First-principles data

Compound  Space group  Method  Result
Ag2CoF7Sc  Imma, no. 74  r2SCAN+U  electrons per atom (filled shells, F 2p) 5.7; band centre from the valence band top (filled shells, F 2p) -4.41 eV
Al2La3O9Sc  P-3m1, no. 164  r2SCAN shifted to the HSE06 gap  refractive index at long wavelengths 2.09; electronic permittivity 4.36; refractive index at 589 nm 2.13; birefringence at long wavelengths 0.004; birefringence at 589 nm 0.004; Abbe number 36
Ir2Te2Y7  Imm2, no. 44  r2SCAN meta-GGA  shear modulus 32.4 GPa; Young's modulus 84.0 GPa; Poisson ratio 0.29; density 7.05 g/cm³; hydrostatic bulk modulus 67.0 GPa; universal anisotropy index 0.31
Cu4Ti3  I4/mmm, no. 139  r2SCAN meta-GGA  shear modulus 68.4 GPa; Young's modulus 178 GPa; Poisson ratio 0.30; density 6.89 g/cm³; hydrostatic bulk modulus 149 GPa; universal anisotropy index 1.3
In3Pd2Sr  C2/m, no. 12  r2SCAN meta-GGA  states at the Fermi level 0.41 per eV per atom
Ce6Ni6P17  I-43m, no. 217  r2SCAN meta-GGA  plasma frequency 1.20 eV; rms Fermi velocity 1.55 ×10⁵ m/s; resistivity times mean free path 64.9 ×10⁻¹⁶ Ω m²; spin polarisation of current -11 %
NiO6PdY2  C2/m, no. 12  r2SCAN+U  hole mass (along b) 1.7 m_e; hole mass (at 14° from the normal to the ab plane) 2.4 m_e; hole mass (at 14° from a) 4.3 m_e
EuI4Pb  P2/m, no. 10  r2SCAN+rVV10  nearest neighbours (Eu–I) 3.24 Å; nearest neighbours (Pb–I) 3.24 Å